Computed values

At the r²SCAN+U level, BeV2O6 in C2/c shows a V/N of 15 A^3/atom.

According to r2SCAN, Li6SrCa3P2N8 in P-3m1 has a magnetic moment per atom of 0.0 μ_B/atom.

According to r²SCAN+U, AcCuO3 in Pm-3m has a theoretical minimum vertical gap between the valence and conduction bands of 0.82 eV.

At the r²SCAN+rVV10 level, Be2SiC2 in P4_2/nmc shows a density of 2.85 g/cm^3 and a cohesive energy of 5.72 eV/atom.

At the r2SCAN level, InAlO3 in Pnma shows a magnetic moment per atom of 0.0 μ_B/atom.

At the r2SCAN level, Bi3Nb8N6 in P-3 shows a magnetic moment per atom of 0.0 μ_B/atom.

According to r²SCAN+rVV10, Cs7SiAs7S15 in P1 has a bulk modulus K of 13 GPa.

According to r2SCAN, α-sodium aluminum dioxide has a V/N of 9 A^3/atom.

According to r²SCAN+rVV10, NaTa25Te6Se4 in P4 has a density of 12.31 g/cm^3, an energy relative to the most stable decomposition products of 37 meV atom⁻¹, a cohesive energy of 6.85 eV/atom and a total density of states (TDOS) at EF of 0.60 per eV per atom.

At the r2SCAN level, gallium orthoniobate in C2/m shows a magnetic moment per atom of 0.0 μ_B/atom.

At the r2SCAN level, OsAl2 in P6_222 shows a rigidity modulus of 127 GPa and a modulus of elasticity of 316 GPa.

At the r2SCAN level, Mn3TiN4 in I-42m (remark: the magnetic order is undecided) shows a magnetic moment per atom of 0.4 μ_B/atom.